{"formula": "H3PO4-induced splitting of Si(OSiH3)(OH)F-OSiH3 (SiO2 model cluster) at its Si–O bond under aqueous conditions", "case": "3 further explicit waters, etchant at 1 mol/L, associative path", "xc": "ωB97M-V/SMD//B3LYP-D4", "remark": "this method missed its lab check; in ωB97M-V/SMD it lies below a neighboring minimum, so is no barrier from that side", "G_rel of the 1st TS (forming Si–O bond, 25 °C, zero at separated reactants) [kJ mol⁻¹]": 32.4}
{"formula": "InP (space group F-43m) doped with Se to 1.2×10²¹ cm⁻³ (6.25% substitution of P)", "case": "periodic array of neutral dopants, at the undoped r2SCAN+rVV10 lattice, no spin-orbit coupling", "xc": "r2SCAN", "remark": "the same calculation in HSE06 missed its lab check", "theoretical carrier-induced bandgap shift at matched electron density (undoped host, uniform neutralising background) [eV]": -0.018}
{"formula": "TiO2 (α-PbO2 prototype, 8 f.u.) with 1 Y-for-Ti and 1 P-for-Ti substitutions", "case": "lowest arrangement found, stress-free, space group C2", "xc": "HSE06 on r2SCAN+rVV10 geometries", "remark": "not checked against measurements; the α-PbO2-type cell is partly reconstructed; the α-PbO2-type cell's phonons weren't tested", "theoretical electronic band gap [eV]": 4.73}
{"formula": "amorphous mixed oxide of indium, gallium and zinc in the atomic proportions 1:2:1", "case": "Ga atom (bonded to 4 O at 1.84 to 1.88 Å), defect-free, quenched sample 1", "xc": "r2SCAN", "remark": "such values missed their lab check; a learned potential made the glass", "⁷¹Ga quadrupolar coupling constant C_Q [MHz]": 12.8, "electric field gradient asymmetry parameter": 0.07}
{"formula": "wurtzite-type Ga0.75Sc0.25N with boron substituted on 8.33% of the cation sites", "case": "stress-free, one quasi-random Ga32Sc12B4N48 cell", "xc": "PBEsol", "remark": "the same calculation in r2SCAN+rVV10 missed its lab check", "in-plane optical dielectric constant (perpendicular to c)": 6.18, "ε_zz^∞ (z ∥ c)": 6.38}
{"formula": "wurtzite zinc(II) oxide", "case": "Cu_i defect", "xc": "DD-RSH-CAM", "remark": "a lower state may be missing; this method missed its lab check on levels", "ZPL energy for hole capture by the +1 charge state [eV]": 2.58, "relaxation energy for hole capture in charge state +1 [eV]": 1.37, "luminescence peak if a centre of charge +1 captures a hole radiatively [eV]": 1.21, "luminescence band width at 300 K for capture of a hole by the defect with charge +1 [eV]": 0.68}
{"formula": "the reaction Rh(CH2CHCH2)* → Rh* + CH2CHCH2* on Si-terminated MnP-type RhSi(011) (axes b < a < c)", "xc": "rev-vdW-DF2", "remark": "this method missed its lab check; no saddle was found on the path", "top of the proposed energy profile, referenced to the adsorbed reactant [eV]": 1.04}
{"formula": "(101) surface of α-cristobalite SiO2 with a single-silanol density of 4.9 nm⁻²", "case": "surface O atom (bonded to Si, and to Hf of the adsorbate; 0.4 Å below the adsorbate-free surface's top heavy atom) beside the adsorbed product of the step O-Hf(NEtMe)3* + H → O-Hf(NEtMe)2(NMeCHMe)* + H2 (earlier: Hf(NEtMe)4 binds at O-H and loses NEtMe as HNEtMe), coverage 0.61 per nm²", "xc": "r2SCAN ΔSCF on r2SCAN+rVV10 geometries", "remark": "its lab check passed, but had no case like this; the product may have lower forms", "O 1s BE (vs. E_vac of the adsorbate-free surface, one-point calibration to experiment) [eV]": 536.30, "O 1s core-level shift with respect to the substrate line [eV]": -1.68, "O 1s core-level shift excluding final-state screening, relative to the same line of the substrate [eV]": -0.94, "O 1s core-level shift from the substrate line (final-state part only) [eV]": -0.74}
{"formula": "elementary step Ta(NH)F3* → Ta(NH)F2* + F* on the N-terminated (10-11) surface of ε-phase TaN", "xc": "rev-vdW-DF2", "remark": "an earlier saddle may be higher", "r(Ta···F) of the scissile bond in the transition structure [angstrom]": 2.87, "modulus of the imaginary harmonic frequency of the transition structure on a rigid slab [cm-1]": 107, "transition-state net Bader charge of the adsorbate [e]": -0.72, "ZPE correction to the forward barrier [eV]": -0.04}
{"formula": "Al on W's site in a stack of orthorhombic Hf0.5Zr0.5O2 between W(001) electrodes with 6.0 more O per nm²", "case": "in the electrode's outer plane at interface 1, at a site bonded to 2 O + 6 W, 7.5×10¹³ per cm²", "xc": "PBEsol", "remark": "one site in one model", "net atomic charge of Al from Bader analysis [e]": 2.08}
{"formula": "wurtzite AlN with In on 16.7% of the cation sites and Y on 16.7% of the cation sites", "case": "stress-free, one quasi-random Al32In8Y8N48 cell", "xc": "r2SCAN+rVV10", "remark": "this method missed its lab check", "in-plane optical dielectric constant (perpendicular to c)": 5.11, "ε_zz^∞ (z ∥ c)": 5.26}
{"formula": "gaseous Mo(C4H6)(CO)", "case": "name: (butadiene)(carbonyl)molybdenum", "xc": "binary-encounter-Bethe (BEB) theory on Hartree-Fock orbitals with an ωB97M-V threshold", "remark": "not checked against measurements; Hartree-Fock's electronic state may differ from DFT's", "maximum total electron-impact ionization cross section [Å²]": 19.6, "electron energy at the ionization cross section maximum [eV]": 71}
{"formula": "gaseous Ru(CO)(PH3)", "case": "name: carbonyl(phosphine)ruthenium", "xc": "ωB97M-V//ωB97X-D3(BJ)", "remark": "a ground state's spin is unsure", "Ru 4d contribution to the orbital from which the electron is removed in vertical ionisation [%]": 100, "√⟨r²⟩ of the orbital emptied upon vertical ionization [angstrom]": 1.1}
{"formula": "adsorbed cyclo[C(C(C)(CH2))CCC(CH3)(O)CHCH] on the Ru(10-11) surface", "xc": "rev-vdW-DF2", "minimum adsorbate–surface C–Ru distance [angstrom]": 2.08, "minimum adsorbate–surface O–Ru distance [angstrom]": 2.04, "longest intra-adsorbate C-C bond length [angstrom]": 1.54, "intra-adsorbate C–O bond length [angstrom]": 1.47}
{"formula": "SiClN(CH3)2* on Si-terminated TaSi2(10-12)", "xc": "optB88-vdW//rev-vdW-DF2", "remark": "the same calculation in rev-vdW-DF2 missed its lab check", "formation energy with gas-phase CH4, NH3, SiH4, HCl and H2 molecules as reference [eV]": -0.70}
{"formula": "Al2Y", "sg": "Fd-3m", "case": "r2SCAN structure", "xc": "r2SCAN + Boltzmann transport with a constant mean free path", "remark": "this method missed its lab check", "initial slope dρ_H/dB of the ordinary Hall resistivity at 295 K (negative if electron-like) [×10⁻¹⁰ m³/C]": 2.22}
{"formula": "amorphous In-Zn oxide (In:Zn = 1:2)", "case": "O atom (bonded to 1 In and 3 Zn; 2.33 Å from the defect) at an O vacancy (charge +2; the missing O was bonded to 1 In and 3 Zn; nearest metals Zn at 2.0 Å, Zn at 2.2 Å, In at 2.4 Å, Zn at 2.7 Å and Zn at 3.3 Å)", "xc": "LAK on r2SCAN geometries", "remark": "such values missed their lab check; a learned potential made the glass; includes a lasting rearrangement of the glass", "¹⁷O quadrupolar coupling constant C_Q [MHz]": 1.85}
{"formula": "gas-phase reaction Si(CH3)3(N(C(CH3)(NCH3))(CH3)) → HMe-amd + Si(CH2)(CH3)2", "case": "HMe-amd: N,N'-dimethylacetamidine", "xc": "r2SCAN+rVV10//PBE0-D3(BJ)", "remark": "not checked against measurements", "enthalpy of reaction at 298 K [kJ mol⁻¹]": 263.4}
{"formula": "β-gallium(III) oxide", "sg": "C2/m", "case": "V_Ga-mediated Ti_Ga diffusion, path: the lowest for long-range travel along one line, charge -2", "xc": "HSE06", "remark": "not checked against measurements", "activation energy for migration [eV]": 2.59, "pressure derivative of the migration barrier, dE_m/dP [Å^3]": 4.6, "strain derivative of the migration barrier for biaxial strain in the (001) plane (tensile positive) [meV/%]": -9, "strain derivative of the migration barrier for uniaxial stress along [100] (tensile strain positive) [meV/%]": 70}
{"formula": "bare monoclinic HfO2(-111)", "case": "ordered monolayer of the thiol C12H23F3S (R-SH → RS* + H*, R = 12,12,12-trifluorododecyl, H* on a surface anion), 2.29 molecules per nm², 1 per cell", "xc": "rev-vdW-DF2", "number of gauche defects in the tails [per cell]": 0, "average number of molecule–surface bonds [per molecule]": 2, "bond length ⟨r(S_mol–Hf_surf)⟩ [angstrom]": 2.75}
{"formula": "amorphous InGaZnO4 with a low mass density of 4.75 g cm⁻³", "case": "defect-free, quenched sample 2", "xc": "LAK ΔSCF on r2SCAN geometries", "remark": "such values missed their lab check; a learned potential made the glass", "offset of the average oxygen 1s minus indium 3d binding-energy difference from the crystalline In2O3 value [eV]": 0.22, "change in mean [BE(O 1s) − BE(Ga 2p)] vs. crystalline β-Ga2O3 [eV]": -0.25, "offset of the average oxygen 1s minus zinc 2p binding-energy difference from the crystalline ZnO value [eV]": -0.22}
{"formula": "isolated system of one neutral lithium atom and one neutral indium atom", "case": "lowest electronic state found, head-on collision, by centre-of-mass energy", "xc": "scalar-relativistic Hartree-Fock", "remark": "not checked against measurements", "closest-approach distance at 1 eV [angstrom]": 2.034, "closest-approach distance at 3 eV [angstrom]": 1.721, "closest-approach distance at 10 eV [angstrom]": 1.337, "closest-approach distance at 30 eV [angstrom]": 1.032, "closest-approach distance at 100 eV [angstrom]": 0.754, "closest-approach distance at 300 eV [angstrom]": 0.520}
{"formula": "titanium disilicide", "sg": "Fddd", "case": "random distribution of interstitial carbon, 2.9 per 100 lattice sites", "xc": "r2SCAN on PBEsol geometries", "DOS at E_F [states/(eV atom)]": 0.29}
{"formula": "substitutional tin (Sn_Zn) with additional hydrogen near the a-Al2O3/a-InGaZn4O7 heterointerface", "case": "0.3 Å into the amorphous InGaZn4O7 from interface 1", "xc": "HSE06", "remark": "one site in one model; its depth differs with its charge; not checked against measurements", "detachment energy of hydrogen as a free atom when the Fermi level lies at the valence band edge of amorphous InGaZn4O7 [eV]": 4.82, "E_b(H) at E_F = midgap of a-InGaZn4O7 (vs. free H atom, E_b > 0 means bound) [eV]": 3.58}